Si2N2O on Si(001), added F atom (bonded to 1 Si at 1.61 Å; 0.5 Å into the amorphous Si2N2O from the interface) at a Si dangling bond (backed by three Si) with added F (charge 0; 0.3 Å into the Si from the interface) in a stack; HSE (remark: one small model of the interface); IAO partial charge on F in the ground state: -0.53 e
m-phase HfO2(001) on an amorphous SiO2 layer, added F atom (bonded to 1 Si at 1.67 Å; 1.5 Å into the amorphous SiO2 from the interface) at an O vacancy with added 2 F (charge -2; 0.2 Å into the amorphous SiO2 from the interface) in a stack; HSE (remark: one small model of the interface; atoms move off their sites); IAO partial charge on F in the ground state: -0.57 e